First-principles data

PET-OMat-S (machine-learned potential) predicts that Cs₂VPbBr₆ (cesium vanadium lead bromide) (space group Fm3̄m, No. 225) has an isotropic shear modulus μ (Hill approximation) of 10.92 GPa, an isotropic Young's modulus in the Voigt–Reuss–Hill (VRH) scheme of 28.26 GPa, an elastic tensor component C11 of 48.53 GPa, an elastic tensor component C12 of 9.93 GPa and an elastic tensor component C44 of 7.32 GPa.

GGA-PBE gives InGaAs2 (space group P3m1) (remark: doubtful) an isotropic shear modulus μ (Hill approximation) of 28.39 GPa, an isotropic Young's modulus in the Voigt–Reuss–Hill (VRH) scheme of 72.24 GPa, an elastic tensor component C11 of 90.73 GPa, an elastic tensor component C12 of 39.16 GPa, an elastic tensor component C13 of 25.08 GPa and an elastic tensor component C33 of 116.1 GPa.

SevenNet-l3i5 (machine-learned potential) gives PbNi₃SnS₂ (lead nickel tin sulfide) (space group R3̄m, No. 166) an isotropic shear modulus μ (Hill approximation) of 19.92 GPa, an isotropic Young's modulus in the Voigt–Reuss–Hill (VRH) scheme of 53.69 GPa, an elastic tensor component C11 of 99.05 GPa, an elastic tensor component C12 of 55.38 GPa, an elastic tensor component C13 of 49.80 GPa and an elastic tensor component C33 of 55.97 GPa.

PET-OMat-S (machine-learned potential) predicts that Al₄NPAs₂ (space group Cm, No. 8) has an isotropic shear modulus μ (Hill approximation) of 49.06 GPa, an isotropic Young's modulus in the Voigt–Reuss–Hill (VRH) scheme of 123.5 GPa, a ν_VRH of 0.259, an empirical Vickers hardness estimate of 7.408 GPa, a polycrystalline longitudinal elastic wave velocity vl of 6.733 km s⁻¹ and an aggregate shear-wave velocity VS of 3.842 km s⁻¹.